First-principles data

Formula; Symmetry; Case; Functional; Remark; Result; measured
chalcopyrite LiAlTe2; -; -; HSE06; -; theoretical band gap 3.09 eV; -
Mg3Au; -; (0001) slab, thickness ≈ 8 Å, Ag substituted for the outermost Mg; LDA+SOC; -; N(E) within ~0.2 eV of EF 0.422 states/eV per atom; -
PtS2; P-3m1, trigonal; isolated sheet, layer count 1; HSE06; -; theoretical smallest valence-to-conduction band gap at the same k-point 2.870 eV; -
PdGa2Al2Ge; R3m, rhombohedral; -; PBE; -; N(E) within ~0.4 eV of EF 0.323 states/eV per atom; -
EuSnN2(11-20) surface; P3m1, trigonal; 3.8-Å-thick slab; PBE; -; "average nearest-neighbor distance ⟨dNN⟩ 2.101 Å; distance between the top and bottom atomic planes of the slab 1.677 Å; minimum atomic pair distance r_min 2.011 Å"; -
TiPBr; P3m1, trigonal; isolated sheet, N = 2 layers; r2SCAN+D3(BJ); doubtful; EA 4.13 eV; -
rhombohedral Bi2Te3; R-3m, rhombohedral; isolated sheet, N = 2 layers; HSE06@PBE; -; IP 5.26 eV; Bi2Te3 (R-3m): ionisation energy = 5.3 eV (photoemission threshold)
ZnSnS2; R3m, rhombohedral; isolated sheet, N = 4 layers; LDA; doubtful; EA 4.56 eV; -